Crystal; Case; Functional; Remark; Result
α-cristobalite SiO₂(101) slab with 4.9 single Si–OH groups per square nanometer of surface; "reaction O-SiH(NMe2)2* + OH → O-SiH(NMe2)(NMeCH2)* + H2O (hydrogen abstraction by a radical; following O-H* + SiH(NMe2)3 → O-SiH(NMe2)2* + HNMe2; the grafted Si is bonded to one O of the surface), A_cell = 1.63 nm²"; HSE06-D3(BJ)//r2SCAN+rVV10 with a ωB97M-V cluster correction; "not checked against measurements; no saddle was found; the barrier from the intact adsorbed state is unknown"; overall barrier (largest rise from any state to a later one, desorption included) 0.70 eV
V_O–N complex near the a-Al₂O₃/a-InGa₃Zn₂O₈ interface; in the amorphous InGa₃Zn₂O₈, 0.8 Å away from interface 2; hybrid DFT (HSE06); "one site in one model; one charge is only metastable; the glass itself may hold the carrier; the passivant doesn't stay bonded at the defect; a lower electronic state wasn't relaxed; includes a wider rearrangement of the stack; an unsure charge correction; this method missed its lab check"; transition level above valence band of amorphous InGa3Zn2O8 (+4/+3) 3.00 eV